Calculated properties

Within DFT (r2SCAN), YIr4In (space group No. 216) is found to have an E_form of -0.44 eV per atom. Within r²SCAN+rVV10, CsPbScCl6 (space group P312) is found to have an E_form of -2.12 eV per atom. ScTi2Ni3 (space group No. 123) was studied in DFT (r2SCAN), where its E_form equals -0.40 eV per atom. Within DFT (r2SCAN), Ba3V2N4 (space group No. 74) is found to have an E_form of -1.09 eV per atom. Within DFT (r2SCAN), breithauptite (NiSb) (space group P63/mmc) is found to have an E_form of -0.26 eV per atom. When it is measured, the formation enthalpy is -66.2 kJ/mol (γ). Within r²SCAN+U, Ag2NiCl6 (space group No. 58) is found to have an E_form of -0.65 eV per atom. ScCrBr6 (space group P-31c) was studied in r²SCAN+U+rVV10, where its E_form equals -1.46 eV per atom. CsLi2Sb (space group No. 59) was studied in r²SCAN+rVV10, where its E_form equals -0.70 eV per atom.